{"formula": "SrAg", "sg": "Pnma", "case": "(101) surface, ending in Ag over 3 Sr", "xc": "DFT-r2SCAN", "mean tensile surface stress (τ_11 + τ_22)/2 [N/m]": 0.4}
{"formula": "GeRh3Y2", "sg": "R-3m", "case": "(10-11) facet, terminated by half a layer of Rh over Y", "xc": "DFT-r2SCAN", "mean tensile surface stress (τ_11 + τ_22)/2 [N/m]": 2.9}